First-principles data

* CoO$_{2}$ (cobalt(IV) oxide), Ni replacing Co (NiCo) in a sheet, 1/12 substitution: r²SCAN density of states within about 0.4 eV of the Fermi energy 0.586 states/eV per atom, spin polarization P close to the Fermi level -92.86 %, total magnetization of the cell 11 μ_B, maximum site-projected spin moment 0.740 μ_B
* Ir4 Mg3 Zr1 [Im$\bar{3}$m], neutral Ir on the Zr site (IrZr), periodic cell with 32 atoms: PBEsol density of states within about 0.4 eV of the Fermi energy 0.490 states/eV per atom
* Cr3 Ga2 Mn1 [P4mm], neutral Ga on the Mn site (GaMn), periodic cell with 24 atoms: r²SCAN (remark: doubtful) density of states within about 0.4 eV of the Fermi energy 0.399 states/eV per atom, spin polarization P close to the Fermi level 1.77 %, total magnetization of the cell 7.193 μ_B, maximum site-projected spin moment 2.640 μ_B
* Al2 Au1 Zr1 [P4/mmm], Pd replacing Au (PdAu), 1/8 substitution: r2SCAN+SOC density of states within about 0.4 eV of the Fermi energy 0.381 states/eV per atom
* infinite-layer SrCuO$_{2}$ [P4/mmm], La replacing Sr (LaSr), 1/8 substitution: r²SCAN density of states within about 0.4 eV of the Fermi energy 0.166 states/eV per atom
* Si1 Ti3 [Pm$\bar{3}$n], Hf replacing Ti (HfTi), 1/24 substitution: PBEsol density of states within about 0.4 eV of the Fermi energy 1.378 states/eV per atom
* layered perovskite Sr2RuO4 [I4/mmm], N substituting for O (next to 1 Ru), 1 in 20: LDA density of states within about 0.4 eV of the Fermi energy 0.535 states/eV per atom
* Ir1 Rh1 Y2 [Fm$\bar{3}$m], Pt replacing Ir (PtIr), 1/8 substitution: optB88-vdW density of states within about 0.4 eV of the Fermi energy 0.420 states/eV per atom
* Rh2 V1 [Pnma]: PBEsol density of states within about 0.4 eV of the Fermi energy 0.957 states/eV per atom, G$_{H}$ 77.70 GPa, VRH Young's modulus 212.3 GPa, ν$_{VRH}$ 0.366, polycrystalline P-wave velocity 5.892 km s⁻¹, shear sound speed (polycrystalline) 2.705 km s⁻¹
* TaNb2W13 [Amm2]: PBEsol density of states within about 0.4 eV of the Fermi energy 0.421 states/eV per atom, formation energy referenced to the Amm2 phases of Ta$_{3}$W$_{13}$ and Nb$_{3}$W$_{13}$ 1.294 meV/atom
* Hf2 N6 Nb1 Zr3 [P4mm]: PBEsol density of states within about 0.4 eV of the Fermi energy 0.338 states/eV per atom
* D019 MoCo$_{3}$, Al replacing Mo (AlMo), 25% Al-doped: r²SCAN density of states within about 0.4 eV of the Fermi energy 0.874 states/eV per atom, spin polarization P close to the Fermi level -36.80 %, total magnetization of the cell 7.119 μ_B, maximum site-projected spin moment 0.911 μ_B
* Au1 In1 Pt1 Y1 [F$\bar{4}$3m], neutral Pt on the Y site (PtY), periodic cell with 32 atoms: SCAN+rVV10 density of states within about 0.4 eV of the Fermi energy 0.416 states/eV per atom
* Cu3 In1 O2 [Pccm], neutral Cu on the In site (CuIn), periodic cell with 24 atoms: PBEsol density of states within about 0.4 eV of the Fermi energy 0.184 states/eV per atom
* Ge2 Hf3 Si1 Ti3 [P31m]: PBEsol density of states within about 0.4 eV of the Fermi energy 0.632 states/eV per atom
* Ba2 Mo1 Nb1 O6 [Fm$\bar{3}$m]: r2SCAN+rVV10 density of states within about 0.4 eV of the Fermi energy 0.167 states/eV per atom, spin polarization P close to the Fermi level 41.15 %, maximum site-projected spin moment 1.681 μ_B
* Ag7 Rh1 [Fm$\bar{3}$m], neutral Ag vacancy defect (VAg) (next to 12 Ag), periodic cell with 32 atoms: PBEsol density of states within about 0.4 eV of the Fermi energy 0.484 states/eV per atom
* Ag2 Au1 S2 [I4/mmm], Se replacing S (SeS), 1/10 substitution: LDA density of states within about 0.4 eV of the Fermi energy 0.219 states/eV per atom
* Al8 Mo1 Ni1 Ta2 [P3m1]: N12-SX density of states within about 0.4 eV of the Fermi energy 0.194 states/eV per atom
* AgInSe$_{2}$ (AISe) [R$\bar{3}$m], Au replacing Ag (AuAg), 1/7 substitution: optB88-vdW density of states within about 0.4 eV of the Fermi energy 0.360 states/eV per atom
* In4 Mg4 Sn1 [I4/mmm], neutral interstitial Mg (Mg$_{i}$), periodic cell with 27 atoms: HSE12s density of states within about 0.4 eV of the Fermi energy 0.339 states/eV per atom
* Ir7 Zn1 [Fm$\bar{3}$m], neutral Ir vacancy defect (VIr) (next to 10 Ir and 2 Zn), periodic cell with 32 atoms: HISS density of states within about 0.4 eV of the Fermi energy 0.521 states/eV per atom
* Al2 C2 Nb3 W1 [P3m1]: PBEsol density of states within about 0.4 eV of the Fermi energy 0.374 states/eV per atom
* Ag6 Au7 [R$\bar{3}$m]: rMS-RPBEl density of states within about 0.4 eV of the Fermi energy 0.258 states/eV per atom